First-principles data

compound, case, theory, remark, "lowest single-hop barrier (charge +2, the vacancy moves) [eV]"
O vacancy in a-InGaZnO4, "O site with 2 Ga + 1 Zn neighbours, averaged over 7 sites", HSE, a learned potential made the glass; not checked against measurements, 0.84